First-principles data

| Compound | Space group | Functional | Result |
|---|---|---|---|
| Li2CuBr2Cl | No. 36 | r2SCAN meta-GGA | nearest neighbours (Cu–Cl) 2.31 Å; nearest neighbours (Li–Cl) 2.37 Å; nearest neighbours (Cu–Br) 2.46 Å |
| Sc6Rh5In | No. 71 | r2SCAN meta-GGA | nearest neighbours (Sc–Rh) 2.77 Å; nearest neighbours (Sc–In) 2.89 Å |